Calculated properties

| crystal | symmetry | system | theory | remark | result |
|---|---|---|---|---|---|
| cubic GaAs | F-43m, #216 | interstitial H at the (110) antiphase boundary, with an in-plane translation away from the ideal structure, q = +1 | r2SCAN (VASP) | - | Bader charge of H at the lowest-energy site in the fault -0.4 e; closest hydrogen–gallium contact at the energetically preferred site inside the fault 1.657 Å; Q_Bader(H), far from the fault -0.3 e; minimum H–As distance far from the fault plane 1.539 Å |
| bare cubic TaN(100), distorted | - | reaction Ru(dmpd)2 → C14H21Ru* + H* (by C-H scission, on the surface's metal atoms; Ru(dmpd)2 = bis(2,4-dimethylpentadienyl)ruthenium), lateral cell area: 1.54 nm² | r2SCAN+rVV10 | this method missed its lab check on barriers; includes a rearrangement of the surface; its electronic state is in doubt; other bonds change too; the adsorbed molecule has a nearly broken bond; the ideal slab's distortion is peculiar to this cell | E_a from the adsorbed state 0.30 eV |
| beta-Si3N4 (0001) with 6.0 OH and 6.0 NH groups per nm² | - | reaction O-H* + HfCpCl3 → O-Hf(C5H5)Cl2* + HCl (HfCpCl3 = trichloro(cyclopentadienyl)hafnium), surface cell area 1.50 nm², p = 10 Pa | transition-state theory on optB88-vdW//r2SCAN+rVV10 | r2SCAN+rVV10 missed its lab check on sticking probabilities; the slab has a lower form | log10 of the rate constant of the reverse reaction in s⁻¹ at 250 °C 11.9; log10 of the reaction probability at 250 °C -3.8 |
| H2S on fluorinated wurtzite ZnO(10-10), surface F density 11.9 × 10¹⁴ cm⁻² | - | molecular adsorption, coverage 0.75 nm⁻² | RPBE-D3//r2SCAN+rVV10 | not checked against measurements; the surface is metastable, as it has a lower form; a bond of the surface opens | adsorption energy, defined as E(adsorbate/surface) − E(surface) − E(free adsorbate) -0.80 eV |
| reactant complex of the gas-phase ligand exchange Rh(CH2CHCHCH2)Cp + AlCl3 → Rh(CH2CHCHCH2)Cl + AlCpCl2 | - | in the singlet electronic state | ωB97M-V//ωB97X-D3(BJ) | not checked against measurements | relative enthalpy ΔH at 298 K (isolated reactants taken as zero) -111.2 kJ mol⁻¹ |
| the gas-phase reaction Si(CH3)3(OCH3) + cyclo[OSiH2OSiH2OSiH2] → Si(CH3)3(OSiH2OSiH2OSiH2OCH3) | - | second reactant: a molecular model of a siloxane ring of three Si; surface modeled: silica | ωB97M-V//ωB97X-D3(BJ) | not checked against measurements | ΔH‡ (298 K, singlet path, vs. separated reactants) 90.6 kJ mol⁻¹ |
| reaction Mo((CH3)3CN)2(N(CH3)2)2(g) + 8/3 O3(g) → Mo(s) + 2 CH3C(CH2)CH3(g) + 4 CO2(g) + 7 H2(g) + 2 N2(g) | - | - | r2SCAN+rVV10//rev-vdW-DF2 | this method missed its lab check, putting depositions too far uphill | electronic energy change of the reaction, ΔE -16.01 eV; reaction free energy at 200 °C with each gas at 1 bar -24.68 eV; reaction free energy at 300 °C with each gas at 1 bar -26.17 eV; reaction free energy at 400 °C with each gas at 1 bar -27.68 eV |
| gaseous Mo(OMe)4 | - | name: tetramethoxomolybdenum | r2SCAN-D4//ωB97X-D3(BJ) | not checked against measurements; a ground state's spin is unsure | VIE 6.11 eV; adiabatic ionization potential 5.83 eV; adiabatic electron affinity EA_ad 0.78 eV; E(neutral) − E(anion) at the anion's equilibrium geometry 1.84 eV |
| slab model of the monoclinic ZrO2 (100) surface (P21/c, free-standing, 6 cation layers) | - | HCl uptake: 1 per 28 Å² per face | one-shot HSE06 on r2SCAN+rVV10 orbitals and geometries | not checked against measurements; sensitive to the arrangement of H; the k-mesh can miss a band edge | EA (bulk band edge, mean of both faces) 4.11 eV |
| gaseous AlCl2(OSiMe3) | - | - | PBE0-D3(BJ) | - | Al-Cl bond length (central atom to ligand) 2.073 Å; Al-O bond length (central atom to ligand) 1.658 Å; partial charge on the central Al from IAO population analysis 1.20 e; Bader charge of the central Al atom 2.45 e |
| amorphous phase of In-Ga-Zn-O with 2:1:3 cation stoichiometry | - | O atom (bonded to 1 In, 1 Ga and 2 Zn; 3.32 Å from the defect) at an O vacancy holding one H (charge -1; as H on metal; the missing O was bonded to 1 In, 1 Ga and 2 Zn; nearest metals In at 1.9 Å, Ga at 1.9 Å, Zn at 2.4 Å, Zn at 2.4 Å and Zn at 3.4 Å) | LAK on r2SCAN geometries | such values missed their lab check; a learned potential made the glass; it may ionize in a larger cell; metals trap two of the electrons, and in HSE06 such forms are almost never as stable as charge +1 | ¹⁷O quadrupole coupling C_Q (eQV_zz/h) 1.92 MHz |
| aqueous-phase germanium–oxygen bond cleavage by HF in germanium modeled as the Ge(GeH3)3–OH cluster | - | direct reaction in 1 M etchant without forming an adduct, 3 extra explicit solvent waters | PBE0-D3(BJ)/SMD//B3LYP-D4 | this method missed its lab check | activation free energy at 25 °C (largest rise from the reactants or any earlier minimum) 77.1 kJ mol⁻¹; log10 k (Eyring, per bond, k in s⁻¹, 25 °C, 1 M etchant) -0.7 |
| O interstitial in amorphous In-Zn-O (In:Zn = 2:1) | - | charge state q = -1, O with one Zn neighbor at 2.00 Å and In neighbors at 2.17 and 2.46 Å | r²SCAN | a learned potential made the glass | atoms-in-molecules (AIM) charge on that oxygen atom -0.89 e |
| aqueous Si-N acid hydrolysis of Si(NH2)F2-NH2 (SiN cluster model) with H3O⁺ | - | associative attack at 1 molar etchant, with 3 more water molecules included explicitly | PBE0-D3(BJ)/SMD//B3LYP-D4 | this method missed its lab check | free energy ΔG at 25 °C of transition state 4 (formation of the Si-O bond) relative to the free reactants -42.7 kJ mol⁻¹; Gibbs free energy at 25 °C of adduct intermediate Int5 referenced to the infinitely separated reactants -74.2 kJ mol⁻¹; Gibbs energy of the fifth transition state relative to the separated reactants (Si-N breaks and H transfer, 25 °C) -14.4 kJ/mol; ΔG_PC relative to isolated reactants (T = 25 °C) -112.8 kJ mol⁻¹ |
| gas-phase dissociation TiCl(OMe)2⁻ → TiCl(OMe)⁻ + OCH3 | - | - | ωB97M-V//ωB97X-D3(BJ) | not checked against measurements; unsure, as CCSD(T) disagrees; a ground state's spin is unsure | dissociation energy D_0 4.17 eV |
| perovskite-phase SrTiO3 with Ba occupying 3 of the Sr sites in 4 formula units | - | lowest arrangement found, (111) film at -2% biaxial strain, space group Pm, pseudocubic axes a ≤ b ≤ c | r2SCAN+rVV10 | this method missed its lab check; functionals disagree on how polar it is; for one orientation of the dopants; the cell is polar, so this may be a frozen ferroelectric's response; r2SCAN+rVV10 missed a lab check of how strain shifts anatase's soft mode; omits the quantum motion that keeps real SrTiO3 non-polar | frequency of the soft mode polarized along a 156 1/cm; soft-mode frequency (E ∥ b) 160 1/cm; soft-mode frequency along the c axis 160 1/cm; soft-mode fraction of the ionic dielectric constant along a 0.15; soft-mode share of the b-axis lattice permittivity 0.14; Δε_soft/ε_ion along c 0.14 |